amorphous ternary oxide containing indium and gallium in a mole ratio of 1 to 5, 14 O atoms (those within 4 Å of the defect) at an O vacancy holding one H (charge -1; as H on metal; the missing O was bonded to 1 In and 2 Ga; nearest metals Ga at 1.4 Å, Ga at 1.6 Å, In at 2.4 Å, Ga at 2.9 Å and Ga at 3.4 Å) by DFT-r2SCAN (remark: not checked against measurements; a learned potential made the glass; metals trap two of the electrons, and in HSE06 such forms are almost never as stable as charge +1; without the cell's charged background, about 0.2 eV higher per unit of positive charge) → average O 1s XPS binding-energy shift (initial-state approximation, referenced to the same atoms without the defect) -0.12 eV
glassy Ga2O3, 108 O atoms, defect-free, quenched sample 5 by DFT-r2SCAN (remark: not checked against measurements; a learned potential made the glass) → initial-state O 1s core-level shift (CLS) from the mean binding energy of all O sites, averaged over the 6 with 2 Ga nearest neighbours -0.52 eV, initial-state O 1s core-level shift (CLS) from the mean binding energy of all O sites, averaged over the 94 with 3 Ga nearest neighbours 0.01 eV, initial-state O 1s core-level shift (CLS) from the mean binding energy of all O sites, averaged over the 8 with 4 Ga nearest neighbours 0.26 eV
amorphous multicomponent oxide with In, Ga and Zn cations in a mole ratio of 2:1:3, 13 O atoms (those within 4 Å of the defect) at an O vacancy holding one H (charge -1; as H on metal; the missing O was bonded to 2 In, 1 Ga and 1 Zn; nearest metals In at 2.0 Å, In at 2.2 Å, Zn at 2.5 Å, Ga at 3.0 Å and Zn at 3.1 Å) by DFT-r2SCAN (remark: not checked against measurements; a learned potential made the glass; metals trap two of the electrons, and in HSE06 such forms are almost never as stable as charge +1; without the cell's charged background, about 0.2 eV higher per unit of positive charge) → average O 1s XPS binding-energy shift (initial-state approximation, referenced to the same atoms without the defect) -0.02 eV
amorphous multicomponent oxide with In, Ga and Zn cations in a mole ratio of 2:3:1, 13 O atoms (those within 4 Å of the defect) at an O vacancy (charge +2; the missing O was bonded to 1 In and 2 Ga; nearest metals Ga at 2.3 Å, Ga at 2.4 Å, In at 2.6 Å, Zn at 2.8 Å and Ga at 3.1 Å) by DFT-r2SCAN (remark: not checked against measurements; a learned potential made the glass; includes a lasting rearrangement of the glass; without the cell's charged background, about 0.2 eV higher per unit of positive charge) → average O 1s XPS binding-energy shift (initial-state approximation, referenced to the same atoms without the defect) 0.12 eV
amorphous multicomponent oxide with In, Ga and Zn cations in a mole ratio of 1:3:6, 84 O atoms, defect-free, quenched sample 8 by DFT-r2SCAN (remark: not checked against measurements; a learned potential made the glass) → mean O 1s core-level binding-energy shift in the initial-state approximation for the 14 sites coordinated by 2 Ga and 1 Zn, referenced to the mean of all O sites 0.10 eV, mean O 1s core-level binding-energy shift in the initial-state approximation for the 4 sites coordinated by 2 Ga and 2 Zn, referenced to the mean of all O sites 0.65 eV, mean O 1s core-level binding-energy shift in the initial-state approximation for the 13 sites coordinated by 1 Ga and 2 Zn, referenced to the mean of all O sites -0.20 eV, mean O 1s core-level binding-energy shift in the initial-state approximation for the 12 sites coordinated by 1 Ga and 3 Zn, referenced to the mean of all O sites 0.20 eV, mean initial-state O 1s BE shift from the all-site mean for the 6 sites with 1 In, 1 Ga and 1 Zn nearest neighbours -0.23 eV, mean initial-state O 1s BE shift from the all-site mean for the 5 sites with 1 In, 1 Ga and 2 Zn nearest neighbours 0.33 eV
amorphous multicomponent oxide with In, Ga and Zn cations in a mole ratio of 3:2:1, 10 O atoms (those within 4 Å of the defect) at an O vacancy (charge +2; the missing O was bonded to 2 In and 1 Ga; nearest metals Ga at 2.3 Å, In at 2.5 Å, In at 2.6 Å, Zn at 2.9 Å and In at 3.1 Å) by DFT-r2SCAN (remark: not checked against measurements; a learned potential made the glass; without the cell's charged background, about 0.2 eV higher per unit of positive charge) → average O 1s XPS binding-energy shift (initial-state approximation, referenced to the same atoms without the defect) -0.04 eV
amorphous multicomponent oxide with In, Ga and Zn cations in a mole ratio of 10:1:1, 13 O atoms (those within 4 Å of the defect) at interstitial H (charge -1; as H on metal; nearest metals In at 1.8 Å, In at 2.6 Å, In at 2.9 Å, In at 3.0 Å and In at 3.1 Å) by DFT-r2SCAN (remark: not checked against measurements; a learned potential made the glass; the structure isn't a minimum in HSE06; usually not the lowest form at this charge; without the cell's charged background, about 0.2 eV higher per unit of positive charge) → average O 1s XPS binding-energy shift (initial-state approximation, referenced to the same atoms without the defect) -0.03 eV
amorphous ternary oxide containing indium and gallium in a mole ratio of 3 to 1, 13 non-hydroxyl O atoms (those within 4 Å of the defect) at interstitial H (charge -1; as a hydroxyl; nearest metals Ga at 2.3 Å, Ga at 2.4 Å, In at 2.8 Å, In at 3.0 Å and In at 3.1 Å) by DFT-r2SCAN (remark: not checked against measurements; a learned potential made the glass; it may ionize in a larger cell; metals trap two of the electrons, and in HSE06 such forms are almost never as stable as charge +1; without the cell's charged background, about 0.2 eV higher per unit of positive charge) → average O 1s XPS binding-energy shift (initial-state approximation, referenced to the same atoms without the defect) -0.01 eV
amorphous ternary oxide containing indium and zinc in a mole ratio of 1 to 3, 9 O atoms (those within 4 Å of the defect) at an O vacancy (charge +2; the missing O was bonded to 2 In and 2 Zn; nearest metals Zn at 2.1 Å, Zn at 2.5 Å, In at 2.5 Å, Zn at 2.9 Å and In at 2.9 Å) by DFT-r2SCAN (remark: not checked against measurements; a learned potential made the glass; includes a lasting rearrangement of the glass; without the cell's charged background, about 0.2 eV higher per unit of positive charge) → average O 1s XPS binding-energy shift (initial-state approximation, referenced to the same atoms without the defect) 0.19 eV
amorphous multicomponent oxide with In, Ga and Zn cations in a mole ratio of 4:1:1, 11 O atoms (those within 4 Å of the defect) at an O vacancy (charge +2; the missing O was bonded to 4 In; nearest metals In at 2.0 Å, In at 2.3 Å, In at 2.5 Å, In at 2.6 Å and In at 3.1 Å) by DFT-r2SCAN (remark: not checked against measurements; a learned potential made the glass; includes a lasting rearrangement of the glass; without the cell's charged background, about 0.2 eV higher per unit of positive charge) → average O 1s XPS binding-energy shift (initial-state approximation, referenced to the same atoms without the defect) 0.24 eV
amorphous multicomponent oxide with In, Ga and Zn cations in a mole ratio of 1:4:1, 17 O atoms (those within 4 Å of the defect) at an O vacancy holding two H (charge 0; as two H on metals; the missing O was bonded to 3 Ga; nearest metals Ga at 2.1 Å, Ga at 2.3 Å, Ga at 2.9 Å, Zn at 3.0 Å and Ga at 3.2 Å) by DFT-r2SCAN (remark: not checked against measurements; a learned potential made the glass; includes a lasting rearrangement of the glass) → average O 1s XPS binding-energy shift (initial-state approximation, referenced to the same atoms without the defect) -0.01 eV
amorphous ternary oxide containing indium and zinc in a mole ratio of 1 to 1, 11 O atoms (those within 4 Å of the defect) at interstitial H (charge -1; as H on metal; nearest metals Zn at 1.7 Å, Zn at 1.7 Å, Zn at 2.1 Å, In at 3.4 Å and Zn at 3.5 Å) by DFT-r2SCAN (remark: not checked against measurements; a learned potential made the glass; usually not the lowest form at this charge; includes a lasting rearrangement of the glass; without the cell's charged background, about 0.2 eV higher per unit of positive charge) → average O 1s XPS binding-energy shift (initial-state approximation, referenced to the same atoms without the defect) -0.07 eV